Computed values

Calculations on VN on 4H-SiC(0001) with r²SCAN with HSE06 band edges (remark: this method failed its lab check) yield an electron injection barrier of 1.85 eV and a hole injection barrier of 1.29 eV.

With r²SCAN+rVV10 with HSE06 band edges, we obtain for Pd(001) on a Sn-ended SrSnO3(010) substrate an electron injection barrier of 1.40 eV.

With r²SCAN+rVV10 with HSE06 band edges, we obtain for Al(111) on Ta2O5(111) (B-type pentoxide structure) an electron injection barrier of 0.60 eV.

Calculations on a rhombohedral Ti2O3(01-12) contact to rhombohedral ZnSnF6(01-12) with r²SCAN+rVV10 with HSE06 band edges (remark: this method failed a lab check: a barrier's change between two metals on one substrate) yield an electron injection barrier of 1.34 eV and a hole injection barrier of 4.99 eV.

With r²SCAN+rVV10 with HSE06 band edges, we obtain for single-layer TiS3 on a Fe(110) electrode (remark: the sheet didn't stay whole; this method failed a lab check: a barrier's change between two contacts, against spectra) an electron injection barrier of 0.074 eV and a hole injection barrier of 1.041 eV.

With r²SCAN with HSE06 band edges, we obtain for a film of Mo3Si on Si(110), with As segregated at the interface (remark: this method failed its lab check) an electron injection barrier of 0.37 eV and a hole injection barrier of 0.75 eV.

With r²SCAN with HSE06 band edges, we obtain for Gd5Si3 on 6H-SiC(000-1) (remark: this method failed its lab check; 4f levels left out) an electron injection barrier of 2.19 eV and a hole injection barrier of 0.72 eV.

Calculations on Ag(001) on a Mg-ended KMgF3(001) substrate with r²SCAN+rVV10 with HSE06 band edges yield an electron injection barrier of 4.18 eV.

Calculations on a film of PdCu3 on GaN(0001) with r²SCAN with HSE06 band edges (remark: this method failed its lab check) yield an electron injection barrier of 1.26 eV and a hole injection barrier of 1.90 eV.

With r²SCAN with HSE06 band edges, we obtain for a film of Mg2Cu on 4H-SiC(000-1) (remark: this method failed its lab check) an electron injection barrier of 1.92 eV and a hole injection barrier of 1.22 eV.

With r²SCAN+rVV10 with HSE06 band edges, we obtain for Na(110) on a Sr-ended SrSnO3(010) substrate an electron injection barrier of 0.04 eV.

Calculations on single-layer antimonene on an Al(111) electrode with r²SCAN+rVV10 with HSE06 band edges (remark: this method failed a lab check: a barrier's change between two contacts, against spectra) yield an electron injection barrier of 0.642 eV and a hole injection barrier of 0.827 eV.